First-principles data

According to transition-state theory on optB88-vdW//r²SCAN+rVV10, the reaction O-H* + Ru(tmm)(CO)3 → O-Ru(CO)3(tmm·H)* (Ru(tmm)(CO)3 = tricarbonyl(trimethylenemethane)ruthenium) at a full inhibitor layer of pyridine (bound by pyridine + H* → C5H6N*; 1.4 per nm²) on a-TiO₂ (4.1 OH/nm²) (1.46 nm² periodic slab, gas held at 10 Pa) (remark: not checked against measurements; a higher saddle may lie on the way; an unconfirmed saddle; one patch of a glass that a learned potential made; the product can fall back, so it assumes a further step that takes 1 s; the reference layer relaxed to a lower form; with estimated vibrations) has a base-10 logarithm of the per-site net rate in s⁻¹ at 150 °C, assuming no competing reactions of -7.1, a base-10 logarithm of the per-site net rate in s⁻¹ at 250 °C, assuming no competing reactions of -8.4 and a base-10 logarithm of the per-site net rate in s⁻¹ at 350 °C, assuming no competing reactions of -9.3.
At the r²SCAN on HSE06 geometries level, the C–P complex (Cᵢ–P_Si) in 4H-SiC (4H polytype, charge +1, spin 1, on the hexagonal site of Si, about Cs symmetry, nucleus: Si with 4 C at 1.79 to 1.88 Å, 1.79 Å from the atom with the most spin, mean of 2 alike) shows an atomic spin population (Voronoi partitioning) of 0.044 electrons.
According to r²SCAN with HSE06 band edges, I substituting for Si in FeSi-type RuSi (remark: an unsure finite-size correction; such peaks were too low in GaN; this method missed its lab check on levels) has a PL peak position for radiative electron capture by the +3 charge state of 0.37 eV.
At the DLPNO-CCSD(T)/CBS//B3LYP-D4 plus ωB97M-V/SMD solvation level, H₃PO₄ attack on a Si(OH)₂F-OSiH₃ cluster representing SiO₂ with Si–O bond rupture in aqueous medium (3 additional explicit water molecules, 1 M etchant, associative mechanism) (remark: this method missed its lab check; the change with temperature is unreliable) shows a log10 of the per-bond transition state theory rate in s⁻¹ at 80 °C in 1 M etchant of -0.9 and a log10 of the per-bond transition state theory rate in s⁻¹ at 160 °C in 1 M etchant of -0.4.
At the rev-vdW-DF2 level, NiSi₂ (100) (Fm-3m, #225) (outer planes as cut: Si2/Ni/Si2/Ni at depths of 0.0/1.4/2.7/4.1 Å) (remark: not checked against measurements; in this method the crystal is unstable against its neighbouring phases) shows a specific surface energy (at mid-range chemical potentials) of 1.57 J m-2, a specific surface energy (Si-poor limit) of 1.57 J m-2 and a specific surface energy (Si-rich limit) of 1.58 J m-2.
According to HSE06 (partly with r²SCAN force constants) + T-matrix and Boltzmann transport, Hf on C's site in C (Fd-3m) (neutral, 1e20 defects/cm³, 300 K, relaxation-time approximation) (remark: the same calculation in r2SCAN missed its lab check; from a small supercell, whose images affect the defect strongly) has a phonon frequency at 50% thermal conductivity accumulation of 13 THz and a MFP at the 50% point of the phonon thermal conductivity accumulation function of 110 nm.
At the harmonic transition-state theory on RPBE//rev-vdW-DF2 level, SiClCH₃* dissociation into CH₃* and SiCl* on the Ni/Si-terminated NiSi(111) surface shows a log10(k_1/s⁻¹), forward step, T = 200 °C of -0.8, a log10(k_1/s⁻¹), forward step, T = 300 °C of 1.5, a log10(k_1/s⁻¹), forward step, T = 400 °C of 3.1 and a lg(k_rev/s⁻¹) at 300 °C, site-normalised, unit coverages of -4.7.
At the r²SCAN+rVV10//rev-vdW-DF2 level, the SiCl2CH3* → SiClCH3* + Cl* step on the Si-terminated IrSi(011) slab (axes b < a < c) (remark: not checked against measurements) shows a ΔE_r (each adsorbed species calculated separately) of -0.64 eV.
At the RPBE//rev-vdW-DF2 level, surface decomposition of CH₃CH(CH₃)CH₃* to CH₃CH(CH₂)CH₃* + H* on the Al termination of Al₃Ta(110) (remark: the reactant is unbound in this method, so this means little) shows a reaction barrier measured from the adsorbed reactant of 1.82 eV.
According to LAK on r²SCAN geometries, an O atom (bonded to 1 Ga and 3 Zn at 1.86 to 2.22 Å) in gallium zinc oxide (amorphous, 1 Ga per 5 Zn) (melt-quench model no. 2, without defects) (remark: such values missed their lab check; a learned potential made the glass) has a C_Q (e²qQ/h) of ¹⁷O of 3.33 MHz.
At the RPBE//r²SCAN+rVV10 level, the reaction OH* + MeSO3H → O3SMe* + H2O (surface group's replacement) on hydroxylated ZrO₂ (monoclinic) (-111), 4.5 bridging OH/nm^2 (1.33 nm² supercell) (remark: not checked against measurements) shows an E_ads before reaction (negative = bound) of -0.38 eV.
At the GGA-PBEsol level, ZrIr₃B₄ (P6₃/m, #176) (r2SCAN-optimized geometry) shows an average carrier speed at the Fermi level of 3.54 ×10⁵ m/s.